As_Si near the Si$_{4}$O$_{5}$N$_{2}$/Si(001) interface (distance to interface 2 = 1.6 Å, in a-Si$_{4}$O$_{5}$N$_{2}$, nearest neighbors 1 × N, 3 × O) was studied in r²SCAN (remark: one site in one model; one charge is only metastable; includes a wider rearrangement of the stack; the same calculation in HSE06 missed its lab check), where its transition level above valence band of Si (0/-1) equals 0.81 eV.
B occupying a lattice site of Si with additional H near the interface between a film of SiO$_{2}$ and its Si(001) substrate (0.6 Å on the silicon side of interface no. 1) was studied in HISS (remark: one site in one model; one charge is only metastable; the same calculation in HSE06 missed its lab check), where its transition level above valence band of Si (+1/0) equals -1.54 eV, its transition level above valence band of Si (0/-1) equals 3.77 eV and its transition level above valence band of Si (0/-2) equals 2.54 eV.
Within HSE06, a V_Si–H complex near the interface of Si$_{3}$N$_{4}$ on Si(001) (1.2 Å on the silicon side of interface no. 1) (remark: one site in one model; one charge is only metastable; includes a wider rearrangement of the stack; this method missed its lab check) is found to have a transition level above valence band of Si (-1/-2) of 3.88 eV and a transition level above valence band of Si (-1/-3) of 3.22 eV.
Within HSE06, a Si vacancy with added 3 H near the interface of Si$_{2}$N$_{2}$O on Si(001) (3.5 Å on the silicon side of interface no. 1) (remark: one site in one model; one charge is only metastable; includes a wider rearrangement of the stack; an unsure charge correction; this method missed its lab check) is found to have a transition level above valence band of Si (0/-1) of 1.32 eV.
a Si vacancy with added 3 H near the interface of HfO2/SiO2 on Si(001) (3.0 Å into the Si from interface 1, the upper (001) face of Si against SiO2) was studied in HISS (remark: one site in one model; the same calculation in HSE06 missed its lab check), where its transition level above valence band of Si (+1/0) equals 0.29 eV and its transition level above valence band of Si (0/-1) equals 1.27 eV.
interstitial O near the interface of HfO2 on Si(001) (0.6 Å into the Si from interface 2, the lower (001) face of Si against HfO2, bonded to 2 Si at charge 0, bonded to 1 Hf + 1 Si at charge -2) was studied in HSE06 (remark: one site in one model; one charge is only metastable; includes a wider rearrangement of the stack; its rebonding leaves an atom further out short of a bond; the defect moves or rebonds away from this site; its depth differs with its charge; this method missed its lab check), where its transition level above valence band of Si (0/-1) equals 1.72 eV, its transition level below conduction band of Si (0/-1) equals -0.59 eV, its transition level above valence band of amorphous HfO2 (0/-1) equals 4.58 eV and its transition level below conduction band of amorphous HfO2 (0/-1) equals 0.97 eV.